First-principles data

We ran PBE0@PBE on Sn₃S₅Se (#156) (+1% strain applied along the [11-20] axis) and found that its calculated band gap is 2.10 eV.
When Ga₂SiO₅ (#58) ((010) in-plane biaxial strain of +1%, no out-of-plane cell relaxation) is calculated with HSE06@PBE, the calculated band gap is 4.81 eV.
When Mg3CdZn2O6 (Cm) (-2% biaxial strain in the (001) plane) is calculated with PBE0@PBE, the calculated band gap is 3.65 eV.
We ran PBEsol on ordered YSc₀.₅In₀.₅N₂ (#12) (+1.2% strain applied along the [001] axis) and found that its calculated band gap is 0.85 eV.